DFT results

sodium hexafluoroniobate(V) (R$\bar{3}$) was studied in DD-RSH-CAM, where its calculated E$_g$ (DD-RSH-CAM) equals 12.01 eV.

Within r²SCAN, Zn$_{18}$ScThLa$_{16}$Si$_{18}$ (P$\bar{6}$) is found to have a ΔH$_f$ of -0.70 eV/atom.

GaY$_5$Te$_4$ (C2/m) was studied in r2SCAN+rVV10, where its G-modulus equals 37 GPa and its elastic modulus equals 93 GPa.

AlCuSi$_2$N$_4$ (I$\bar{4}$) was studied in r²SCAN, where its total magnetic moment per atom equals 0.00 μ_B/atom.

Within r²SCAN, Ti$_3$Si (P6$_3$/mmc) is found to have an average energy of a set of vacancies of 1.64 eV.

Within r2SCANh, NbBiLi$_2$O$_6$ (R3) is found to have a V/N of 10.9 Å³/atom.

Within r2SCAN+U, NbNiSr$_2$O$_6$ (I4/m) is found to have a V/N of 12.1 Å³/atom.

Sc$_2$Y (P6/mmm) was studied in r²SCAN, where its total magnetic moment per atom equals 0.00 μ_B/atom.

TeSeO4 (Pmc21) was studied in r²SCAN, where its bulk modulus B$_0$ equals 27 GPa.

Within r²SCAN, a dilute Cu solute in Ti2Ta4C5 (C2/m) is found to have an enthalpy of solution of Cu of 3.56 eV, a solution enthalpy ΔH$_{sol}$ of Cu at the solid solubility limit of 3.56 eV, a lattice volume change per dissolved copper atom of -0.7 Å³ and an enthalpy of solution at saturation relative to that from the pure element of 0.00 eV.

Within r2SCAN+rVV10, Pb$_4$Ca$_2$SrS$_7$ (I4/mmm) is found to have a total magnetic moment per atom of 0.00 μ_B/atom.

InCdAu$_5$PdNi (P1) was studied in r²SCAN, where its calculated electronic band gap equals 0.00 eV.

The (0 0 1) surface plane of Sr$_3$GeI$_2$ (C2/m) was studied in r²SCAN, where its E$_{vac}$ − E$_{VBM}$ equals 3.61 eV.

A neutral vacancy on the O sublattice in GdFeO3-type monostrontium ruthenate was studied in r²SCAN, where its change in total supercell magnetisation on introducing a vacancy equals 0.00 μB.

Within r2SCANh, Al$_3$BeLiSi$_{33}$C$_{36}$ (Cm) is found to have a calculated electronic band gap of 3.05 eV.

Within RPBE, the (0 0 1) surface plane of PbPd$_5$Mn$_2$ (C2/m) is found to have an E$_{ad}$ of H using RPBE of -0.24 eV.

Measurements on MoN (phase not stated) find a work function of 5.33 eV (capacitor top electrode material). Within r²SCAN, the (10$\bar{1}$2) surface plane of NiAs-type molybdenum mononitride is found to have a work function φ of 3.76 eV.

Within r²SCAN, Ta$_4$In$_3$BaO$_{12}$ (R$\bar{3}$m) is found to have a calculated electronic band gap of 0.00 eV.

Within a learned potential (on structures that it relaxed and DFT didn't), MgCa$_2$O$_3$ (P$\bar{3}$m1) (ion: H, by: interstitial, directions: 1) is found to have a MLFF-predicted migration energy E$_m$ of H_i along the easiest route of 0.40 eV.

Within r2SCAN+rVV10, ordered Ga$_{1.5}$Al$_{0.5}$O$_3$ (Pna2$_1$) is found to have a splitting between the lowest and next conduction bands at the conduction band minimum of 2.26 eV, a smallest energy separation to the next band among states near the valence band maximum of 0.00 eV, a hole effective mass in the lightest direction of 2.62 m0, a hole effective mass in the heaviest direction of 25.96 m0, a splitting between the spin-up and spin-down valence band maxima of 0.00 eV and a splitting between the top two valence bands at the VBM of 0.05 eV.

Tl2Ca2Te3 (R-3m) was studied in r2SCAN+rVV10, where its V/N equals 33.5 Å³/atom.

Within r2SCAN+rVV10, Sr2BiI (I41/amd) is found to have a G-modulus of 16 GPa and an elastic modulus of 41 GPa.

CsNi12AlTi2O18 (C2/m) was studied in r2SCAN+U, where its total magnetic moment per atom equals 0.00 μ_B/atom.

Within HSE, CdLi$_2$GeO$_4$ (I$\bar{4}$2m) is found to have a ΔH$_f$ of -1.81 eV/atom.